Calculated properties

antiferrodistortive strontium titanium oxide, substitutional Pd on the Ti site, charge -2, spin 1, about Ci symmetry, nucleus: Pd with 6 O at 2.12 Å, part of the defect and with the most spin by r2SCAN on HSE06 geometries (remark: transition-metal guests' couplings missed their lab check; some of the distortion may be the host's own; the orbital term is left out, and may be large) → axial ¹⁰⁵Pd hyperfine coupling b (A∥ = a + 2b) -0.87 MHz